* WMo₂ intermetallic [#2], ε_biax = +1.5% in the (010) plane: r2SCAN longest center-to-vertex distance in the Mo coordination polyhedron 2.782 Å, out-of-plane strain ε⊥ for the (010) orientation -1.220 %
* molybdenum carbide MoC [#63], pressurized to 4 GPa: r2SCAN longest center-to-vertex distance in the Mo coordination polyhedron 2.143 Å, (V − V0)/V0 -2.710 %
* beta-MoB [Cmcm]: r2SCAN longest center-to-vertex distance in the Mo coordination polyhedron 2.514 Å
* zinc molybdenum oxide ZnMoO₄ [#13], ε_biax = -4.5% in the (100) plane: HSE06 longest center-to-vertex distance in the Mo coordination polyhedron 1.856 Å, out-of-plane strain ε⊥ for the (100) orientation 4.103 %
* molybdenum tungsten oxide Mo₃WO₁₂ [#8], pressurized to 4 GPa: r2SCAN longest center-to-vertex distance in the Mo coordination polyhedron 1.785 Å, (V − V0)/V0 -2.847 %
* MoPt2 [Immm], -3% uniaxial strain along [010]: r2SCAN longest center-to-vertex distance in the Mo coordination polyhedron 2.829 Å, strain averaged over the two transverse directions 1.193 %
* MoNi₅ intermetallic [#65], pressurized to 4 GPa: r2SCAN longest center-to-vertex distance in the Mo coordination polyhedron 2.512 Å, (V − V0)/V0 -1.598 %